According to HSE06 on r2SCAN geometries (VASP), B on In's site at the intrinsic stacking fault on (111) in InP in F-43m (charge 0) (remark: not checked against measurements) has an E_seg at the site nearest the fault plane, negative for binding of 0.029 eV and a minimum segregation energy among sites near the fault, negative if attractive of -0.017 eV.
According to r2SCAN meta-GGA, substitutional Si on the Ni sublattice at an anti-phase boundary on (110) in AlNi in Pm-3m (displacement vector 1/2[1-11], after lateral displacement from the ideal structure) (remark: not checked against measurements) has an E_seg at the site nearest the fault plane, negative for binding of -0.735 eV.
According to r2SCAN meta-GGA, substitutional Ge on the W site at the maximum of the generalized stacking fault energy (GSFE) curve for 1/2[11-1] slip on the (112) plane in W in Im-3m (remark: not checked against measurements) has an E_seg at the site nearest the fault plane, negative for binding of -1.304 eV.
According to HSE06 on r2SCAN geometries, Cl on Se's site at the coherent twin boundary on (111) in ZnSe in F-43m (a rotation twin, charge +1) (remark: not checked against measurements) has a dopant segregation energy at the site closest to the fault plane, taken from the side of the polar fault with the lower dopant energy, negative values meaning segregation is favored of -0.011 eV.
At the rev-vdW-DF2 level, one molybdenum atom incorporated in MnP-type RhSi at the silicon lattice site 1.4 Å below the (011) surface terminated by silicon (unit cell with b < a < c) (remark: this method missed its lab check on pure metals; a whole plane shifted sideways, so it may depend on the slab's size; reference state: a whole plane shifted sideways, so it may depend on the slab's size) shows a segregation energy ΔE_seg referenced to a like site 4.2 Å beneath the surface (negative values favour this site) of -0.21 eV.
At the PBEsol on rescaled r2SCAN geometries (VASP) level, As_Si at the ISF on the (111) plane in Si in Fd-3m (q = 0, including its carrier, as in heavily doped material) (remark: not checked against measurements; may be wrong, to judge by measurements) shows an E_seg at the site nearest the fault plane, negative for binding of -0.039 eV.
According to r2SCAN meta-GGA, tantalum on a zirconium site at an I2-type (0001) stacking fault in Zr in P6_3/mmc (remark: not checked against measurements) has an E_seg at the site nearest the fault plane, negative for binding of -0.145 eV.
According to r2SCAN (VASP), substitutional Fe on the Ga site at the (111) extrinsic stacking fault in GaAs in F-43m (in the q = 0 charge state) (remark: not checked against measurements) has an E_seg at the site nearest the fault plane, negative for binding of -0.009 eV, a minimum segregation energy among sites near the fault, negative if attractive of -0.027 eV and a change in the fault energy per 1% of sites (of the Ga sites, estimated for a dilute random solution) of -0.8 mJ/m².
According to PBEsol on r2SCAN geometries, vanadium on a ruthenium site at a coherent twin boundary (CTB) on (111) in Ru in Fm-3m (remark: not checked against measurements; the reference site may not be converged) has an E_seg at the site nearest the fault plane, negative for binding of -0.116 eV.
According to RPBE on rescaled rev-vdW-DF2 geometries, substitutional Mo at the Co site 0.9 Å below the Co/Si-terminated CoSi(100) surface (remark: the same calculation in rev-vdW-DF2 missed its lab check on pure metals) has a segregation energy ΔE_seg referenced to a like site 4.3 Å beneath the surface (negative values favour this site) of -0.78 eV.
At the PBEsol on r2SCAN geometries level, substitutional Al solute on the Ta site at a coherent (112) twin boundary in Ta in Im-3m (with an in-plane translation away from the ideal structure) (remark: not checked against measurements; the reference site may not be converged) shows an E_seg at the site nearest the fault plane, negative for binding of -0.127 eV.
According to PBEsol on r2SCAN geometries, substitutional Cr on the Al site at the [001](110) unstable stacking fault in AlRu in Pm-3m (remark: not checked against measurements; the reference site may not be converged; the guest's magnetic state differs between sites; this method finds another magnetic state; the straight path's top, though a path that relaxes sideways is lower) has an E_seg at the site nearest the fault plane, negative for binding of 0.173 eV and a minimum segregation energy among sites near the fault, negative if attractive of -0.004 eV.